Simulation summary

Task: estimate the r²SCAN+rVV10 result for atomic N adsorbed on Si(111), with one H on each top Si atom (coverage 0.87 per nm²) (remark: at best metastable, as a reacted form is lower in r2SCAN+rVV10; a bond of the surface opens).
Answer: vacuum level shift ΔE_vac due to adsorption -0.03 eV and unsigned net spin moment of the adsorbate by Hirshfeld population analysis 0.03 μ_B